Simulation summary

formula & system & method & remark & result \\
\hline
HCl adsorbed on Si-terminated MnP-type RhSi(011) (axes b < a < c) & - & rev-vdW-DF2 & this method missed its lab check & adsorption energy E_ads (negative = bound) -0.34 eV \\
RhCl(CO)2 adsorbed on Rh(111) precovered with 6.0 Cl per nm² & 1.01 nm² cell & optB88-vdW//rev-vdW-DF2 & the same calculation in rev-vdW-DF2 missed its lab check on clean surfaces; an adsorbed state may be short-lived & adsorption energy E_ads (negative = bound) -2.40 eV; adsorption energy relative to that on the clean surface (positive = destabilized) 1.13 eV \\
MeNH2 adsorbed on bare α-Al2O3(0001) & associative (non-dissociative) adsorption at 0.73 nm⁻² & RPA@PBEsol//r2SCAN+rVV10 & - & adsorption energy (negative if bound) -1.92 eV \\
adsorbed O2 on clean GaAs(110) & associative (non-dissociative) adsorption at 0.74 nm⁻² & r2SCAN+rVV10 & this method missed its lab check; a bond of the surface opens & adsorption energy (negative if bound) -0.89 eV \\
atomic H adsorbed on bare Si(111), with adatoms and rest atoms (2×2) & coverage of 0.65 nm⁻² & r2SCAN+rVV10 & this method missed its lab check; the gap nearly closes, so it's sensitive to the cell and method & adsorption energy (negative if bound) -3.23 eV; adsorption energy relative to ½ H2 -0.89 eV \\
SiH3(NiPr2) on the siloxane-terminated α-quartz SiO2(0001) surface & associative (non-dissociative) adsorption at 0.70 nm⁻² & r2SCAN+rVV10 & not checked against measurements & adsorption energy (negative if bound) -0.45 eV \\
B(OMe)3 adsorbed on bare Cu(111) & associative (non-dissociative) adsorption at 1.14 nm⁻² & r2SCAN+rVV10 & this method missed its lab check & adsorption energy (negative if bound) -0.77 eV \\
SF6 adsorbed on hydroxylated rutile SnO2(110), with 4.7 terminal OH and 4.7 bridging OH per nm² & coverage 0.78 per nm², intact & rev-vdW-DF2//r2SCAN+rVV10 & not checked against measurements; depends on the slab's thickness & adsorption energy (negative if bound) -0.21 eV \\
Al(CH3CH(CH2)CH3)3 adsorbed on a (100)-oriented, aluminum-terminated RuAl substrate & - & RPBE//rev-vdW-DF2 & the same calculation in rev-vdW-DF2 missed its lab check & adsorption energy E_ads (negative = bound) 0.35 eV; formation energy referenced to solid Al and gas-phase CH4 and H2 10.00 eV \\
NH3 adsorbed on Ru(10-15) & - & RPBE//rev-vdW-DF2 & the same calculation in rev-vdW-DF2 missed its lab check & adsorption energy E_ads (negative = bound) -0.85 eV \\
AlEt3 adsorbed on bare cubic TaN(100), distorted & associative (non-dissociative) adsorption at 0.65 nm⁻² & vdW-DF2 & the same calculation in r2SCAN+rVV10 missed its lab check; the thin slab distorts; counts from the monomer, though the vapour can be largely dimers; the surface is metastable, as it has a lower form & adsorption energy (negative if bound) -1.59 eV \\
Ni(dmap)2 adsorbed on Ni/Si-terminated NiSi(111) precovered with 2.6 Si per nm² & 1.54 nm² cell, dmap: 1-dimethylamino-2-propoxide & optB88-vdW//rev-vdW-DF2 & the same calculation in rev-vdW-DF2 missed its lab check on clean surfaces & adsorption energy E_ads (negative = bound) -2.04 eV \\
MoF6 adsorbed on hydroxylated hexagonal La2O3(0001), with 10.0 OH per nm² & coverage 0.83 per nm², intact & RPBE-D3//r2SCAN+rVV10 & not checked against measurements; one of several forms of this termination; the surface is metastable, as it has a lower form; a bond of the surface opens & adsorption energy (negative if bound) -2.85 eV \\
Ti(OMe)4 adsorbed on hydroxylated anatase TiO2(001), with 4.7 terminal OH per nm² & associative (non-dissociative) adsorption at 0.78 nm⁻² & ωB97M-V//r2SCAN+rVV10 & not checked against measurements; the real surface's reconstruction is left out; counts from the monomer, though the vapour can be largely dimers & adsorption energy (negative if bound) -2.37 eV \\
SiH2 adsorbed on bare W(110) & coverage 0.88 per nm², intact & r2SCAN+rVV10 & this method missed its lab check; at best metastable, as a reacted form is lower in r2SCAN+rVV10 & adsorption energy (negative if bound) -5.09 eV \\
benzene adsorbed on β-Si3N4(0001) with 6.0 F and 6.0 NH per nm² & associative (non-dissociative) adsorption at 0.67 nm⁻² & r2SCAN+rVV10 & not checked against measurements & adsorption energy (negative if bound) -0.42 eV \\
SiMe3(NMe2) adsorbed on Ge(100)-(2×1), with one Cl on each dimer atom & associative (non-dissociative) adsorption at 0.78 nm⁻² & ωB97M-V//r2SCAN+rVV10 & not checked against measurements & adsorption energy (negative if bound) -0.47 eV \\
CH(CH3)CH2CH2CH2CH2 ring adsorbed on Hf/N-terminated HfN(100) & - & optB88-vdW//rev-vdW-DF2 & the same calculation in rev-vdW-DF2 missed its lab check; the program warned about an electronic state & adsorption energy E_ads (negative = bound) -0.71 eV; formation energy relative to CH4(g) and H2(g) 3.31 eV \\
SiMe3Cl adsorbed on a free monolayer of MoS2 & associative (non-dissociative) adsorption at 0.72 nm⁻² & RPBE-D3//r2SCAN+rVV10 & not checked against measurements & adsorption energy (negative if bound) -0.43 eV \\
methanol on clean Pt(111) & associative (non-dissociative) adsorption at 0.94 nm⁻² & rev-vdW-DF2 & the same calculation in r2SCAN+rVV10 missed its lab check & adsorption energy (negative if bound) -0.56 eV \\
AlMe2Cl on the (110) face of bare Nb & associative (non-dissociative) adsorption at 0.81 nm⁻² & rev-vdW-DF2 & the same calculation in r2SCAN+rVV10 missed its lab check; counts from the monomer, though the vapour can be largely dimers; at best metastable, as a reacted form is lower in r2SCAN+rVV10 & adsorption energy (negative if bound) -1.95 eV \\
SiHMe3 adsorbed on fluorinated β-Ga2O3(010), with 2.9 terminal F and 8.7 bridging F per nm² & associative (non-dissociative) adsorption at 0.73 nm⁻² & ωB97M-V//r2SCAN+rVV10 & not checked against measurements; the surface is metastable, as it has a lower form; at best metastable, as a reacted form is lower in r2SCAN+rVV10 & adsorption energy (negative if bound) -1.11 eV \\
atomic Br adsorbed on Si0.5Ge0.5(100)-(2×1), with one H on each dimer atom & coverage of 0.82 nm⁻² & rev-vdW-DF2//r2SCAN+rVV10 & not checked against measurements; one random arrangement of the alloy; a bond of the surface opens & adsorption energy (negative if bound) -1.68 eV; adsorption energy relative to ½ Br2 -0.44 eV \\
SiH4 adsorption on AlN(0001) covered by NH2 on 0.75 and NH3 on 0.25 of the top Al atoms & associative (non-dissociative) adsorption at 1.00 nm⁻² & rev-vdW-DF2//r2SCAN+rVV10 & not checked against measurements; the slab has an unscreened polarization field & adsorption energy (negative if bound) -0.20 eV \\
SiMe3Cl adsorbed on Ir(111), with a quarter layer of O in fcc hollows (2×2) & coverage 0.98 per nm², intact & r2SCAN+rVV10 & not checked against measurements; at best metastable, as a reacted form is lower in r2SCAN+rVV10 & adsorption energy (negative if bound) -0.92 eV \\
AlMe3 adsorbed on GaN(0001), with H on three in four of the top Ga atoms & coverage 0.95 per nm², intact & r2SCAN+rVV10 & not checked against measurements; the slab has an unscreened polarization field; counts from the monomer, though the vapour can be largely dimers; a bond of the surface opens & adsorption energy (negative if bound) -1.73 eV \\
MoCl5 adsorbate on hydroxylated hexagonal wurtzite ZnO(10-10) with surface densities of 3.0 nm⁻² terminal OH, 3.0 nm⁻² bridging OH and 3.0 nm⁻² H2O & associative (non-dissociative) adsorption at 0.75 nm⁻² & ωB97M-V//r2SCAN+rVV10 & not checked against measurements; at best metastable, as a reacted form is lower in r2SCAN+rVV10; a bond of the surface opens & adsorption energy (negative if bound) -3.15 eV \\
O2 adsorbed at aminated monoclinic HfO2(001) (bridging NH2: 3.8 nm⁻², bridging OH: 3.8 nm⁻²) & associative (non-dissociative) adsorption at 0.95 nm⁻² & rev-vdW-DF2//r2SCAN+rVV10 & not checked against measurements; the surface is metastable, as it has a lower form & adsorption energy (negative if bound) -0.14 eV \\
HfCl4 on unpassivated, bare Pd(111) & associative (non-dissociative) adsorption at 0.95 nm⁻² & rev-vdW-DF2 & the same calculation in r2SCAN+rVV10 missed its lab check & adsorption energy (negative if bound) -1.78 eV \\
Si-terminated hexagonal MoSi2(10-11) with adsorbed MoOI & - & r2SCAN+rVV10//rev-vdW-DF2 & the same calculation in rev-vdW-DF2 missed its lab check & adsorption energy E_ads (negative = bound) -5.57 eV; formation energy referenced to solid Mo and gas-phase HI, H2O and H2 -2.34 eV \\
NH2 on freestanding 1L-WSe2 & associative (non-dissociative) adsorption at 0.66 nm⁻² & ωB97M-V//r2SCAN+rVV10 & not checked against measurements & adsorption energy (negative if bound) -0.18 eV \\
Mo(CO)6 on dimer-reconstructed diamond(100) (2×1) with a single H on each dimer atom & associative (non-dissociative) adsorption at 0.99 nm⁻² & r2SCAN+rVV10 & not checked against measurements & adsorption energy (negative if bound) -0.38 eV \\